1. orthorhombic ordered Mg0.5Cd0.5HfO3 [Amm2, orthorhombic]: MACE-MPA-0 (machine-learned potential) volume 12.0 Å³/atom
2. tetragonal CsNaOsO4 [I-4, tetragonal]: MACE-MPA-0 (machine-learned potential) lowest Γ-point phonon frequency excluding acoustic modes (imaginary reported as negative) 65.04 cm-1
3. orthorhombic Al2ZrO5 [Cmcm, orthorhombic], biaxially strained by -0.5% in the (001) plane: OFR2 strain energy per atom 0.370 meV/atom, average in-plane stress (σxx + σyy)/2 (tensile > 0) -1.534 GPa
4. beta-BaHfP2O8, biaxially strained by -1.5% in the (0001) plane: r2SCAN meta-GGA volume 14.8 Å³/atom
5. tetragonal SiCl4 [I-42m, tetragonal]: DFT-LDA volume 24.6 Å³/atom
6. cubic CaIn3 [Pm-3m, cubic]: MACE-MPA-0 (machine-learned potential) volume 26.5 Å³/atom
7. CsMgAs [C2/m]: DFT-LDA conduction-band effective mass 0.10 m₀
8. CoNi2Ga3 [P4/mmm], at 4 GPa: DFT-LDA density of electronic states g(E) within roughly 0.2 eV on either side of the Fermi level 0.539 states/eV per atom